Simulation summary

Task: estimate the DFT-r2SCAN result for an Ir substitutional on Hf in m-hafnium oxide (net magnetization 1 μB (q = -4), 0 μB (q = -5), metastable geometry for q = -5) (remark: one charge is never the lowest (negative U); an unsure charge correction; the host also self-traps holes; such barriers missed their lab check, and real ones can be far lower).
Answer: Marcus activation energy for hole capture by the defect in charge state -5 2.22 eV

Q: What does detailed balance with unit sticking on RPBE//rev-vdW-DF2 give for WO2Cl adsorbate on the silicon-terminated (112) face of tetragonal-phase WSi2 (remark: the same calculation in rev-vdW-DF2 missed its lab check on binding energies)?
A: The log10(k_des/s⁻¹) at 200 °C is -18.0, the log10(k_des/s⁻¹) at 300 °C is -11.6 and the log10(k_des/s⁻¹) at 400 °C is -7.1.

Q: What does DFT-r2SCAN give for nitrogen-doped 4H-SiC (P6_3mc) containing 1.3×10²¹ cm⁻³ of substitutional N_Si (2.78% of that sublattice) (periodic array of neutral dopants, site beside 4 C (quasi-cubic), at the undoped r2SCAN lattice, site symmetry m) (remark: not checked against measurements; another form is close in energy, and other methods may prefer it)?
A: The average distance from N to its nearest neighbors is 1.802 Å, the smallest first-neighbour distance around nitrogen is 1.593 Å, the longest first-neighbour distance around the nitrogen atom is 2.412 Å, the deviation of the nitrogen position from the ideal site is 0.30 Å, the total magnetic moment per dopant is 1 Bohr magnetons and the mean NN distance dNN of the replaced atom (undoped host) is 1.885 Å.

Q: What does DFT-r2SCAN give for nitrogen incorporated in place of oxygen in an amorphous oxide of In, Ga and Zn in the atomic ratio 1:4:1 (charge -1, as a nitride ion, with N bonded to Ga at 1.83 Å, Zn at 1.92 Å, In at 2.06 Å) (remark: a learned potential made the glass)?
A: The ω_max of the defect (harmonic, host fixed) is 742 cm⁻¹ and the QTAIM charge of that N atom is -1.52 e.

Q: What does DFT-PBEsol give for TiO2 in the rutile structure with La on 2 of the Ti sites and 1 O site left vacant in 8 formula units ((110) film with in-plane lattice fixed to SnO2, most favorable arrangement found, P1 symmetry, a ≤ b in the ideal rutile frame) (remark: not checked against measurements; the rutile cell is probably only metastable; the rutile cell is partly reconstructed; for one orientation of the dopants)?
A: The lattice parameter a is 4.896 Å, the length of lattice vector b is 5.074 Å, the lattice constant c is 3.245 Å, the cell volume per formula unit is 38.51 Å³ and the max(abs(α − 90°), abs(β − 90°), abs(γ − 90°)) is 16.5 degrees.

Task: estimate the rev-vdW-DF2 result for the O-transfer step from adsorbed CCCHO to the Cu(111) surface, CCCHO* → CHCC* + O* (remark: this method missed its lab check).
Answer: transition-state energy relative to the adsorbed reactant 1.57 eV

Q: What does RPBE//rev-vdW-DF2 give for the reaction of adsorbed AlH(CH3)2F with adsorbed TiF3 to give adsorbed Al(CH3)2F and adsorbed TiHF3 on Al-terminated γ-TiAl(110) (remark: may include the slab's own magnetism; a lower minimum lies just before the saddle)?
A: The energy barrier measured from the isolated adsorbed reactants is 0.27 eV.

Q: What does ωB97M(2)//PBE0-D3(BJ) give for the gas-phase reaction [LaCl3]2 → 2 LaCl3 (remark: not checked against measurements)?
A: The heat of dissociation at 298 K is 202.9 kJ/mol.

Task: estimate the HSE06-D3(BJ)//r2SCAN+rVV10 result for the reaction Ge2H6(g) + H* → GeH3* + GeH4(g) (exchange with a surface group; the molecule's Ge atom gives one of its own H atoms to the leaving group, and takes the surface's) at a surface Ge atom next to Ge on Si(001) surface with a 2×1 surface unit cell and H termination (lateral cell area of 2.36 nm²) (remark: not checked against measurements).
Answer: energy barrier measured from the adsorbed state 1.70 eV, apparent barrier referenced to separated reactants 1.16 eV, reverse barrier from the adsorbed products 1.85 eV and overall barrier height, largest energy difference between any state and a later, higher one, counting desorption 1.70 eV

Task: estimate the transition-state theory on rev-vdW-DF2//r2SCAN+rVV10 result for the reaction aniline → NHPh* + H* (by N-H scission, opening one of the surface's Si-O bonds) on SiO2(101) (α-cristobalite, 4.9 Si-H/nm²) (at a gas pressure of 10 Pa, in a 1.63 nm² simulation cell) (remark: this method missed its lab check on sticking probabilities; the product can fall back, so it assumes a further step that takes 1 s; with estimated vibrations).
Answer: log₁₀ of the net reaction rate per surface site (s⁻¹) at 150 °C, side reactions ignored -25.8, log₁₀ of the net reaction rate per surface site (s⁻¹) at 250 °C, side reactions ignored -23.5, log₁₀ of the net reaction rate per surface site (s⁻¹) at 350 °C, side reactions ignored -21.9 and log₁₀ of the net reaction rate per surface site (s⁻¹) at 450 °C, side reactions ignored -20.7

Task: estimate the PBEsol on r2SCAN geometries result for an extra K atom in amorphous ZrO2 (charge +1, Fermi level at mid-gap, mean over cells' lowest sites) (remark: not checked against measurements; a learned potential made the glass).
Answer: solution energy relative to bulk K -1.47 eV and dissolution energy with respect to a free K atom -2.40 eV

Q: What does ωB97M(2)//PBE0-D3(BJ) give for the gas-phase reaction GaCl(NH2)2 → GaCl(NH2) + NH2 (remark: not checked against measurements)?
A: The BDE_298 is 375.1 kJ/mol.

Q: What does PBEsol + Boltzmann transport with a constant mean free path give for Ir3La7 [P6_3mc] (structure optimized with r2SCAN) (remark: the same calculation in r2SCAN missed its lab check)?
A: The single-band carrier concentration at 295 K from the absolute value of the mean RH is 1.56 ×10²² cm⁻³ and the μH(295 K) per nm of mean free path is 1.43 cm² V⁻¹ s⁻¹.

Task: estimate the binary-encounter-Bethe (BEB) theory on Hartree-Fock orbitals with an ωB97M-V threshold result for gaseous Ge(O)H2 (name: dihydridooxogermanium).
Answer: maximum total electron ionization cross section σ_max 5.98 Å²

Q: What does optB88-vdW//r2SCAN+rVV10 give for the reaction [C2H3O2]* + Ru(tmm)(CO)3 → [C2H3O2]Ru(tmm)(CO)2* + CO (Ru(tmm)(CO)3 = tricarbonyl(trimethylenemethane)ruthenium) at a full inhibitor layer of acetic acid (bound by AcOH + OH* → C2H3O2* + H2O; 5.4 per nm²) on a-Al2O3 (7.2 OH/nm²) (slab cell with a surface area of 1.11 nm²) (remark: not checked against measurements; an unconfirmed saddle; one patch of a glass that a learned potential made; the reference layer relaxed to a lower form; the slab has a lower form)?
A: The transition-state energy referenced to the reactants at infinite separation is 1.01 eV and the reaction barrier from the adsorbed state is 1.71 eV.

Task: estimate the PBEsol (partly with r2SCAN force constants) + T-matrix and Boltzmann transport result for a F substitutional on P in 3C-gallium phosphide (neutral, off-site F, vacancy–interstitial-like, defect concentration 1×10²⁰ cm⁻³) (remark: the same calculation in r2SCAN missed its lab check; rough, as an atom is too loosely held to be harmonic).
Answer: phonon thermal conductivity at 300 K with mean free paths limited to 20 nm by boundary scattering 5.44 W/m·K, phonon thermal conductivity at 300 K with mean free paths limited to 100 nm by boundary scattering 9.79 W/m·K and phonon thermal conductivity at 300 K with mean free paths limited to 1000 nm by boundary scattering 16.5 W/m·K